Relaxed structures from a DFT study of Tl on Si's site at the 90° Shockley partial in Si (Fd-3m)

They can include metastable forms and reference structures, such as a clean host or a free molecule. Learned potentials proposed many of the starting structures, and made any amorphous part.

The defect in the dipole's cell (Si575Tl, charge -1), relaxed in r2SCAN:
576
Lattice="18.8602 -18.9094 0.0129 21.0645 18.9094 -0.0214 0 0 15.3992" pbc="T T T"
Si 19.642 -16.15 0.02
Si 15.072 -12.995 0.016
Si 17.294 -12.201 0.018
Si 23.925 -12.164 0.009
Si 10.53 -9.867 0.007
Si 17.266 -9.836 0.023
Si 19.519 -6.695 0.021
Si 26.129 -6.7 0.001
Si 8.259 -5.887 0.01
Si 15.073 -5.898 0.01
Si 21.747 -5.903 0.01
Si 28.34 -5.932 0.022
Si 28.385 -3.587 0.03
Si 15.167 -3.529 0.002
Si 21.851 -3.543 0.01
Si 3.68 -2.759 0.02
Si 24.086 -2.754 0.001
Si 17.733 -0.384 0.003
Si 1.082 0.396 0.03
Si 34.016 2.706 0.014
Si 7.341 2.788 0.002
Si 20.259 2.752 0.005
Si 13.745 2.896 0.017
Si 29.33 3.43 0.045
Si 22.509 3.546 0.005
Si 36.226 3.55 0.006
Si 15.953 3.61 0.007
Si 29.358 5.827 0.02
Si 16.015 5.944 0.01
Si 22.616 5.904 0.004
Si 31.604 6.641 -0.002
Si 18.226 6.713 0.004
Si 24.86 6.678 0.007
Si 24.89 9.044 0.003
Si 11.647 9.063 -0.008
Si 18.249 9.059 0.006
Si 13.851 9.828 0.027
Si 27.125 9.826 0.014
Si 20.456 9.851 0
Si 20.421 12.206 -0.003
Si 27.102 12.202 0.002
Si 16.021 12.941 -0.011
Si 22.63 12.995 -0.004
Si 22.536 15.354 -0.007
Si 18.104 16.135 -0.011
Si 3.349 -0.4 0.081
Si 7.631 0.425 0.071
Si 13.826 12.16 0.059
Si 30.598 -2.855 0.157
Si 13.35 0.614 0.263
Si 31.136 -0.611 0.66
Si 11.137 0.616 1.255
Si 33.338 -0.611 1.659
Si 20.68 -9.902 1.799
Si 11.721 -3.426 1.806
Si 10.579 2.867 1.76
Si 16.323 -16.147 1.944
Si 18.524 -15.337 1.945
Si 18.425 -12.978 1.943
Si 25.024 -12.96 1.922
Si 13.891 -12.257 1.938
Si 20.651 -12.226 1.904
Si 13.858 -9.861 1.907
Si 27.189 -9.82 1.908
Si 16.085 -9.073 1.93
Si 22.837 -9.053 1.903
Si 29.406 -9.097 1.927
Si 9.426 -9.044 1.942
Si 29.399 -6.777 1.934
Si 16.172 -6.69 1.945
Si 22.827 -6.697 1.936
Si 9.435 -6.639 1.93
Si 18.409 -5.86 1.929
Si 25.043 -5.913 1.925
Si 11.687 -5.826 1.869
Si 25.14 -3.558 1.929
Si 4.834 -3.536 1.949
Si 18.504 -3.511 1.917
Si 33.748 -2.899 1.927
Si 14.059 -2.701 1.908
Si 20.768 -2.745 1.93
Si 21.046 -0.396 1.911
Si 27.612 -0.429 1.884
Si 23.318 0.393 1.863
Si 37.709 0.403 1.914
Si 23.62 2.742 1.918
Si 4.076 2.757 1.934
Si 16.966 2.761 1.937
Si 32.728 3.382 1.929
Si 19.193 3.549 1.933
Si 25.914 3.49 1.915
Si 6.227 3.606 1.905
Si 12.713 3.731 1.922
Si 32.717 5.798 1.919
Si 19.297 5.903 1.93
Si 25.987 5.867 1.921
Si 12.735 6.038 1.931
Si 14.949 6.742 1.935
Si 21.521 6.699 1.928
Si 8.342 6.767 1.862
Si 28.263 9.027 1.938
Si 14.955 9.069 1.946
Si 21.555 9.058 1.927
Si 17.154 9.85 1.93
Si 23.779 9.846 1.926
Si 17.117 12.192 1.928
Si 23.755 12.21 1.924
Si 19.309 12.99 1.923
Si 25.978 13.007 1.927
Si 19.211 15.34 1.915
Si 21.396 16.143 1.916
Si 21.081 18.502 1.927
Si 31.591 -6.011 2.021
Si 27.356 -2.787 1.956
Si 7.058 -2.709 1.956
Si 14.531 -0.372 2.009
Si 4.481 0.411 2.001
Si 16.747 0.408 1.96
Si 30.381 2.644 2.03
Si 28.249 6.628 1.96
Si 31.574 -3.687 2.09
Si 6.793 -0.343 2.107
Si 29.808 0.337 2.322
Si 11.235 -0.343 3.462
Si 34.242 0.325 3.678
Si 9.468 3.683 3.695
Si 26.083 -9.073 3.839
Si 12.77 -9.035 3.847
Si 12.793 -6.634 3.825
Si 10.661 -2.65 3.754
Si 24.092 -2.733 3.848
Si 24.306 -0.387 3.824
Si 36.562 -0.417 3.784
Si 1.103 0.408 3.846
Si 26.52 0.379 3.776
Si 33.971 2.685 3.829
Si 13.686 2.784 3.828
Si 22.523 3.541 3.845
Si 36.189 3.508 3.836
Si 22.628 5.905 3.847
Si 9.45 6.008 3.764
Si 24.875 6.683 3.844
Si 24.908 9.059 3.845
Si 20.413 12.195 3.848
Si 27.146 12.25 3.847
Si 22.62 12.985 3.846
Si 22.518 15.341 3.841
Si 18.107 16.146 3.838
Si 19.648 -16.142 3.869
Si 21.834 -15.337 3.87
Si 15.044 -13.046 3.859
Si 21.732 -12.986 3.862
Si 17.248 -12.237 3.861
Si 23.926 -12.195 3.858
Si 10.543 -9.871 3.863
Si 17.095 -9.905 3.859
Si 23.881 -9.852 3.856
Tl 19.483 -9.061 3.861
Si 26.088 -6.744 3.85
Si 19.527 -6.526 3.856
Si 28.304 -6.042 3.854
Si 15.056 -5.871 3.864
Si 21.76 -5.856 3.856
Si 8.322 -5.806 3.864
Si 28.329 -3.734 3.863
Si 34.816 -3.611 3.88
Si 15.129 -3.493 3.87
Si 21.875 -3.517 3.852
Si 8.311 -3.391 3.854
Si 3.655 -2.768 3.864
Si 17.422 -2.736 3.866
Si 3.334 -0.408 3.87
Si 17.722 -0.388 3.921
Si 13.432 0.426 3.901
Si 19.995 0.398 3.872
Si 20.272 2.749 3.855
Si 26.989 2.704 3.877
Si 7.295 2.891 3.856
Si 15.901 3.558 3.857
Si 29.356 5.821 3.916
Si 15.992 5.91 3.859
Si 31.607 6.633 3.855
Si 18.208 6.691 3.853
Si 11.642 6.774 3.852
Si 18.237 9.04 3.85
Si 11.641 9.093 3.859
Si 13.858 9.818 3.878
Si 20.445 9.84 3.852
Si 27.147 9.858 3.855
Si 13.84 12.14 3.91
Si 16.018 12.957 3.862
Si 30.463 -2.872 4.025
Si 29.324 3.423 3.979
Si 7.705 0.601 4.123
Si 29.907 -0.621 4.53
Si 9.909 0.606 5.124
Si 27.693 -0.616 5.522
Si 10.446 2.85 5.628
Si 11.711 -3.436 5.739
Si 33.411 -0.436 5.717
Si 37.696 0.394 5.704
Si 8.356 6.747 5.715
Si 21.102 18.509 5.742
Si 16.298 -16.157 5.785
Si 18.506 -15.35 5.791
Si 18.414 -12.989 5.786
Si 25.023 -12.945 5.797
Si 13.935 -12.209 5.783
Si 20.642 -12.239 5.823
Si 13.88 -9.829 5.794
Si 27.196 -9.828 5.759
Si 9.424 -9.05 5.79
Si 16.103 -9.058 5.791
Si 22.826 -9.071 5.813
Si 29.401 -9.066 5.793
Si 16.187 -6.685 5.773
Si 22.808 -6.719 5.778
Si 29.395 -6.744 5.802
Si 9.433 -6.649 5.786
Si 31.6 -6.002 5.843
Si 18.421 -5.857 5.789
Si 25.02 -5.947 5.776
Si 11.681 -5.834 5.763
Si 4.818 -3.554 5.78
Si 25.089 -3.609 5.777
Si 18.518 -3.514 5.803
Si 27.298 -2.898 5.769
Si 33.702 -2.797 5.785
Si 7.028 -2.712 5.771
Si 14.019 -2.695 5.818
Si 20.781 -2.745 5.779
Si 21.063 -0.397 5.793
Si 4.32 0.405 5.821
Si 16.589 0.414 5.846
Si 23.303 0.407 5.773
Si 4.08 2.768 5.783
Si 16.954 2.754 5.784
Si 23.599 2.755 5.781
Si 19.189 3.542 5.776
Si 25.873 3.527 5.781
Si 32.853 3.503 5.787
Si 6.236 3.628 5.801
Si 12.659 3.585 5.754
Si 12.704 5.93 5.762
Si 19.295 5.9 5.777
Si 25.971 5.893 5.78
Si 32.781 5.878 5.777
Si 14.915 6.698 5.784
Si 21.523 6.689 5.773
Si 28.227 6.663 5.81
Si 14.938 9.038 5.799
Si 21.555 9.049 5.773
Si 28.254 9.048 5.787
Si 17.145 9.818 5.776
Si 23.779 9.833 5.772
Si 17.12 12.159 5.772
Si 23.75 12.198 5.768
Si 19.305 12.989 5.771
Si 25.971 12.992 5.77
Si 19.215 15.346 5.766
Si 21.403 16.147 5.766
Si 20.669 -9.916 5.923
Si 31.577 -3.68 5.898
Si 6.528 -0.377 5.883
Si 14.267 -0.333 5.947
Si 30.632 2.676 5.89
Si 31.227 0.368 6.177
Si 9.815 -0.375 7.309
Si 26.775 0.33 7.539
Si 10.409 -2.683 7.596
Si 24.452 -0.412 7.639
Si 34.517 0.371 7.601
Si 9.465 3.675 7.587
Si 9.443 5.998 7.641
Si 19.642 -16.15 7.717
Si 21.84 -15.374 7.734
Si 15.072 -12.995 7.713
Si 21.751 -13.029 7.73
Si 17.294 -12.201 7.715
Si 23.926 -12.164 7.716
Si 10.529 -9.867 7.726
Si 17.266 -9.836 7.703
Si 23.938 -9.818 7.724
Si 12.755 -9.055 7.711
Si 19.502 -9.062 7.743
Si 26.136 -9.04 7.701
Si 12.813 -6.668 7.676
Si 19.52 -6.695 7.701
Si 26.129 -6.699 7.7
Si 8.259 -5.887 7.71
Si 15.074 -5.899 7.7
Si 21.747 -5.903 7.706
Si 28.34 -5.932 7.723
Si 28.386 -3.587 7.731
Si 34.808 -3.633 7.685
Si 8.186 -3.514 7.698
Si 15.167 -3.529 7.706
Si 21.851 -3.543 7.707
Si 3.68 -2.759 7.719
Si 24.087 -2.754 7.7
Si 17.433 -2.725 7.719
Si 17.733 -0.384 7.723
Si 36.726 -0.411 7.663
Si 1.082 0.396 7.729
Si 19.977 0.404 7.697
Si 27.023 2.691 7.667
Si 34.016 2.705 7.713
Si 7.341 2.788 7.701
Si 20.259 2.752 7.707
Si 13.745 2.895 7.716
Si 29.329 3.429 7.747
Si 22.509 3.546 7.706
Si 36.225 3.549 7.704
Si 15.953 3.61 7.707
Si 29.358 5.827 7.722
Si 16.016 5.944 7.708
Si 22.616 5.904 7.704
Si 31.604 6.641 7.7
Si 11.647 6.741 7.682
Si 18.226 6.713 7.702
Si 24.86 6.678 7.707
Si 24.89 9.044 7.703
Si 11.647 9.063 7.689
Si 18.249 9.059 7.703
Si 13.851 9.828 7.724
Si 27.125 9.826 7.714
Si 20.456 9.851 7.697
Si 20.421 12.206 7.696
Si 27.102 12.202 7.701
Si 16.02 12.942 7.689
Si 22.63 12.995 7.694
Si 22.536 15.353 7.692
Si 18.104 16.135 7.689
Si 3.35 -0.4 7.781
Si 7.631 0.425 7.771
Si 13.826 12.16 7.757
Si 30.598 -2.854 7.858
Si 13.35 0.613 7.962
Si 31.136 -0.611 8.362
Si 11.136 0.616 8.953
Si 33.34 -0.605 9.362
Si 11.719 -3.425 9.507
Si 10.581 2.867 9.458
Si 16.326 -16.144 9.641
Si 18.528 -15.344 9.644
Si 18.426 -12.987 9.638
Si 25.028 -12.963 9.624
Si 13.897 -12.255 9.637
Si 20.635 -12.2 9.637
Si 13.891 -9.861 9.629
Si 27.209 -9.822 9.617
Si 16.135 -9.066 9.633
Si 29.421 -9.096 9.632
Si 9.417 -9.044 9.649
Si 22.811 -9.046 9.635
Si 29.403 -6.776 9.633
Si 16.169 -6.687 9.638
Si 22.834 -6.694 9.631
Si 9.434 -6.639 9.631
Si 18.418 -5.908 9.63
Si 25.05 -5.912 9.626
Si 11.687 -5.825 9.57
Si 25.14 -3.559 9.627
Si 4.834 -3.538 9.647
Si 18.516 -3.541 9.639
Si 33.749 -2.895 9.628
Si 20.769 -2.751 9.629
Si 14.057 -2.701 9.609
Si 21.045 -0.399 9.613
Si 27.611 -0.43 9.584
Si 23.317 0.389 9.563
Si 37.71 0.404 9.614
Si 4.084 2.741 9.642
Si 23.619 2.739 9.619
Si 16.964 2.768 9.641
Si 32.733 3.385 9.63
Si 25.912 3.488 9.616
Si 6.23 3.603 9.607
Si 19.193 3.551 9.634
Si 12.713 3.731 9.62
Si 32.72 5.801 9.621
Si 19.296 5.905 9.629
Si 25.985 5.865 9.621
Si 12.737 6.038 9.629
Si 14.95 6.744 9.633
Si 21.52 6.699 9.628
Si 8.347 6.765 9.564
Si 28.257 9.027 9.641
Si 14.958 9.071 9.643
Si 21.553 9.058 9.626
Si 23.777 9.845 9.625
Si 17.156 9.85 9.628
Si 17.118 12.193 9.627
Si 23.754 12.21 9.623
Si 19.309 12.99 9.622
Si 25.978 13.006 9.625
Si 19.211 15.34 9.614
Si 21.397 16.143 9.615
Si 21.082 18.501 9.626
Si 20.596 -9.84 9.653
Si 31.594 -6.01 9.721
Si 27.356 -2.787 9.657
Si 7.059 -2.712 9.656
Si 14.53 -0.371 9.71
Si 4.486 0.4 9.705
Si 16.743 0.418 9.668
Si 30.383 2.645 9.731
Si 28.246 6.627 9.661
Si 31.576 -3.686 9.79
Si 6.797 -0.347 9.807
Si 29.808 0.338 10.023
Si 11.233 -0.342 11.161
Si 34.253 0.338 11.378
Si 9.473 3.68 11.395
Si 26.096 -9.072 11.539
Si 12.775 -9.034 11.547
Si 12.794 -6.633 11.524
Si 24.074 -2.761 11.548
Si 10.657 -2.649 11.453
Si 24.293 -0.407 11.524
Si 36.566 -0.415 11.484
Si 1.105 0.403 11.545
Si 26.511 0.368 11.475
Si 33.988 2.704 11.528
Si 13.685 2.785 11.527
Si 22.522 3.54 11.544
Si 36.212 3.534 11.536
Si 22.626 5.904 11.547
Si 9.456 6.005 11.464
Si 24.872 6.682 11.543
Si 24.902 9.058 11.545
Si 20.412 12.195 11.548
Si 27.144 12.25 11.546
Si 22.619 12.983 11.546
Si 22.517 15.338 11.54
Si 18.109 16.148 11.538
Si 19.65 -16.147 11.569
Si 21.838 -15.348 11.57
Si 15.066 -13.009 11.558
Si 21.735 -12.996 11.562
Si 17.291 -12.213 11.561
Si 23.929 -12.196 11.558
Si 10.544 -9.872 11.563
Si 23.895 -9.851 11.556
Si 17.263 -9.847 11.559
Si 19.491 -9.062 11.558
Si 19.519 -6.7 11.556
Si 26.094 -6.744 11.55
Si 28.309 -6.041 11.554
Si 15.058 -5.872 11.563
Si 21.745 -5.907 11.556
Si 8.32 -5.807 11.564
Si 28.331 -3.734 11.563
Si 21.847 -3.551 11.552
Si 34.818 -3.609 11.579
Si 15.128 -3.494 11.569
Si 8.31 -3.393 11.554
Si 3.654 -2.775 11.564
Si 17.423 -2.741 11.566
Si 3.335 -0.418 11.569
Si 17.721 -0.389 11.622
Si 13.43 0.428 11.6
Si 19.994 0.398 11.572
Si 20.271 2.75 11.554
Si 26.984 2.696 11.576
Si 7.301 2.888 11.556
Si 15.898 3.568 11.557
Si 29.354 5.819 11.615
Si 15.991 5.916 11.559
Si 31.606 6.632 11.554
Si 18.208 6.692 11.552
Si 11.647 6.773 11.552
Si 18.237 9.041 11.55
Si 11.657 9.093 11.559
Si 13.869 9.819 11.578
Si 20.444 9.839 11.551
Si 27.139 9.858 11.555
Si 13.844 12.141 11.61
Si 16.021 12.959 11.562
Si 30.464 -2.87 11.725
Si 29.321 3.42 11.679
Si 7.707 0.598 11.823
Si 29.907 -0.619 12.231
Si 9.91 0.606 12.826
Si 27.693 -0.617 13.222
Si 10.448 2.85 13.329
Si 27.216 -9.83 13.449
Si 11.709 -3.435 13.437
Si 33.414 -0.43 13.413
Si 37.697 0.396 13.404
Si 8.361 6.745 13.412
Si 21.103 18.509 13.442
Si 16.301 -16.154 13.487
Si 18.51 -15.356 13.492
Si 18.415 -12.996 13.491
Si 25.027 -12.948 13.495
Si 13.94 -12.207 13.484
Si 20.627 -12.21 13.488
Si 20.585 -9.85 13.467
Si 13.913 -9.83 13.471
Si 16.153 -9.051 13.488
Si 22.799 -9.064 13.481
Si 29.416 -9.065 13.488
Si 9.416 -9.05 13.483
Si 16.183 -6.682 13.48
Si 22.816 -6.716 13.483
Si 29.4 -6.743 13.501
Si 9.432 -6.649 13.484
Si 31.603 -6 13.543
Si 18.429 -5.906 13.487
Si 25.027 -5.947 13.475
Si 11.68 -5.833 13.462
Si 4.818 -3.555 13.481
Si 25.088 -3.61 13.478
Si 18.53 -3.544 13.48
Si 27.297 -2.899 13.468
Si 20.782 -2.751 13.48
Si 33.704 -2.792 13.483
Si 7.029 -2.715 13.47
Si 14.017 -2.695 13.517
Si 21.063 -0.401 13.49
Si 4.324 0.393 13.517
Si 16.584 0.423 13.538
Si 23.302 0.402 13.472
Si 4.088 2.752 13.473
Si 16.951 2.761 13.48
Si 23.598 2.752 13.48
Si 19.188 3.544 13.475
Si 25.872 3.525 13.48
Si 32.858 3.507 13.486
Si 6.24 3.625 13.498
Si 12.66 3.585 13.455
Si 12.705 5.93 13.463
Si 19.294 5.902 13.476
Si 25.969 5.891 13.479
Si 32.783 5.881 13.474
Si 14.916 6.701 13.486
Si 21.522 6.69 13.473
Si 28.224 6.662 13.508
Si 14.941 9.039 13.502
Si 21.553 9.05 13.474
Si 28.248 9.048 13.483
Si 17.147 9.819 13.477
Si 23.777 9.833 13.473
Si 17.121 12.16 13.472
Si 23.749 12.198 13.468
Si 19.305 12.989 13.471
Si 25.97 12.991 13.47
Si 19.216 15.346 13.465
Si 21.404 16.146 13.466
Si 31.58 -3.678 13.597
Si 6.531 -0.382 13.582
Si 14.265 -0.332 13.645
Si 30.634 2.678 13.588
Si 31.229 0.37 13.875
Si 9.815 -0.376 15.01
Si 26.775 0.33 15.238
Si 10.409 -2.684 15.297
Si 24.452 -0.412 15.339
Si 34.517 0.371 15.302
Si 9.465 3.675 15.287
Si 9.443 5.998 15.341
Si 21.84 -15.373 15.403
Si 21.75 -13.028 15.398
Si 23.939 -9.818 15.393
Si 12.756 -9.054 15.384
Si 19.502 -9.062 15.381
Si 26.136 -9.04 15.369
Si 12.813 -6.668 15.373
Si 34.808 -3.634 15.383
Si 8.186 -3.514 15.398
Si 17.433 -2.726 15.39
Si 36.726 -0.411 15.362
Si 19.977 0.404 15.392
Si 27.023 2.691 15.366
Si 11.647 6.741 15.383
